DFT results

Task: estimate the HSE06 ΔSCF on r2SCAN+rVV10 geometries result for an F atom (bonded to 2 Hf of the surface) of the adsorbed product of the step WF6 → WF5* + F* on bare monoclinic-phase HfO2 (-111) substrate (coverage 0.76 per nm²) (remark: its lab check passed, but had no case like this; the product may have lower forms).
Answer: E_B(F 1s) (adsorbate-free surface E_vac = 0, calibrated to one experimental line) 689.29 eV

Task: estimate the rev-vdW-DF2//r2SCAN+rVV10 result for the etch reaction PdCl2(s) + H2(g) → PdHCl(g) + HCl(g) of PdCl2 (bulk) (Pnnm) (remark: only r2SCAN+rVV10 has a lab check's verdict).
Answer: overall reaction energy per removed atom 2.79 eV

Task: estimate the r²SCAN result for an O atom (bonded to 2 Ga and 1 Zn; 2.81 Å from the defect) at an O vacancy holding one H (charge +1; as H on metal; the missing O was bonded to 1 Ga and 2 Zn; nearest metals Ga at 1.9 Å, Zn at 1.9 Å, Zn at 2.5 Å, Ga at 3.3 Å and Zn at 3.4 Å) in amorphous multicomponent oxide with In, Ga and Zn cations in a mole ratio of 1:1:2 (remark: not checked against measurements; a learned potential made the glass; without the cell's charged background, about 0.2 eV higher per unit of positive charge; with the core hole its sign may differ).
Answer: O 1s binding energy shift without final-state effects, relative to the O average in the defect-free film 0.34 eV and initial-state O 1s core-level shift (CLS) from the same atom's binding energy in the pristine structure 0.16 eV

Task: estimate the r²SCAN result for an interstitial Cl atom (Cl_{i}) in HfN (Fm-3m) (most stable site, Cl takes a site of N and pushes that atom out, Cl next to 4 N and 6 Hf, host N displaced off the lattice sites).
Answer: Cl vibrational energy ħω (lowest of three modes, frozen host lattice) 44 meV, Cl vibrational energy ħω (middle of three modes, frozen host lattice) 44 meV and ħω_max of the three Cl modes (fixed host) 48 meV

Task: estimate the PBEsol on r2SCAN geometries result for an In-on-Nb substitution (In_{Nb}) in Al3Nb (I4/mmm) (rich limits set by the pure elements or spontaneous vacancies, ignoring other compounds) (remark: not checked against measurements).
Answer: dissolution energy of In from bulk In (Nb-rich) 3.93 eV and dissolution energy of In from bulk In (Al-rich) 2.23 eV

Q: What does TASK on r2SCAN+rVV10 geometries give for an orthorhombic (Pca2_1) ZrO2(001) ferroelectric capacitor with Al(111) electrodes at zero bias (8 cation planes thick, fcc Al strained to fit the film, abrupt single-domain model, polarization counted from cubic fluorite) (remark: not checked against measurements; the electrode is strained by up to 6.5%)?
A: The out-of-plane E-field in the film (negative if depolarizing) is 1.7 MV/cm.

Q: What does r²SCAN give for PtSi (Pnma) (MnP-type structure, axes b < a < c, in shear on (010) along [100], other stresses relaxed) (remark: in r2SCAN the structure is unstable, or nearly so, even before it's strained; the structure may change to another form before the highest stress)?
A: The separation of the platinum–silicon neighbours most extended by the load when sheared to 30.6% strain is 3.544 Å, the separation of the platinum–silicon neighbours most extended by the load when sheared to 31.5% strain is 3.575 Å, the separation of the platinum–silicon neighbours most extended by the load when sheared to 35% strain is 3.687 Å, the separation of the platinum–silicon neighbours most extended by the load when sheared to 38.5% strain is 3.787 Å and the separation of the platinum–silicon neighbours most extended by the load when sheared to 42% strain is 3.878 Å.

Q: What does LAK on r2SCAN geometries give for S-doped AlAs (F-43m, 6.8×10²⁰ cm⁻³, 3.12% of As sites substituted) (periodic array of neutral dopants, at the undoped r2SCAN lattice, no spin-orbit coupling) (remark: not checked against measurements)?
A: The E_F − E_CBM of the pure host at equal electron concentration with a homogeneous compensating background charge is 0.300 eV.

Task: estimate the r²SCAN result for an O atom (bonded to 1 In and 3 Zn; 3.13 Å from the defect) at an O vacancy (charge 0; the missing O was bonded to 1 In and 3 Zn; nearest metals Zn at 1.5 Å, Zn at 2.0 Å, Zn at 2.4 Å, In at 2.5 Å and Zn at 3.1 Å) in amorphous In-Zn mixed oxide with a molar In-to-Zn ratio of 1:5 (remark: not checked against measurements; a learned potential made the glass; with the core hole its sign may differ).
Answer: O 1s binding energy shift without final-state effects, relative to the O average in the defect-free film 0.23 eV and initial-state O 1s core-level shift (CLS) from the same atom's binding energy in the pristine structure 0.14 eV

Task: estimate the rev-vdW-DF2 result for the reaction Al(CH3CH(CH2)CH3)3Cl* + NiCl* → Al(CH3CH(CH2)CH3)2Cl* + Ni(CH3CH(CH2)CH3)Cl* on Al-terminated NiAl(100).
Answer: d(Al–C) at the transition state for the bond being cleaved 2.40 Å, carbon-nickel distance in the activated complex (bond being formed) 2.18 Å, TS imaginary mode frequency with a frozen slab (absolute value) 203 cm⁻¹, net adsorbate charge at the transition state from Bader analysis -2.42 e and ZPE correction to the forward barrier 0.01 eV

Q: What does HSE06 on r2SCAN geometries give for an O atom (bonded to 3 In and 1 Zn; 3.00 Å from the defect) (the lower in coupling of 2 such) at an O vacancy (charge +2; the missing O was bonded to 1 In and 2 Zn; nearest metals In at 2.2 Å, Zn at 2.3 Å, Zn at 2.5 Å, In at 3.2 Å and In at 3.7 Å) in amorphous In-Zn mixed oxide with a molar In-to-Zn ratio of 5:1 (remark: such values missed their lab check; a learned potential made the glass)?
A: The ¹⁷O quadrupole coupling C_Q (eQV_zz/h) is 1.90 MHz.

Q: What does optB86b-vdW give for a bilayer of α-In2Se3-type Al2Te3 (fourfold side down) on α-In2Se3-type Al2Te3 (fourfold side up) in AcBbA BaAcB stacking (sites lettered from the bottom, anions in capitals) (remark: not checked against measurements; sensitive to the choice of valence shells)?
A: The vertical distance between the nearest atomic planes of adjacent layers is 3.518 Å.